Calculated properties

## WMo$_2$Cr(110) surface (P4/mmm), 6.5 Å film
MS-PBEl results
remark: doubtful: it includes the strain energy of another functional's geometry
surface energy per unit area: 3.24 J m-2

## HgZn3S3Se (R3m), (11-20) surface, 5.9 Å film
HSE06 results
surface energy per unit area: 0.36 J m-2

## AuInSb(11-20) surface (P3m1), 8.1 Å film
LDA results
remark: doubtful: it includes the strain energy of another functional's geometry
surface energy per unit area: 0.88 J m-2

## Sc$_2$MoO$_6$(001) surface (P4$_2$/mnm), 18.5 Å film
SCAN+rVV10 results
remark: doubtful: it includes the strain energy of another functional's geometry
surface energy per unit area: 1.63 J m-2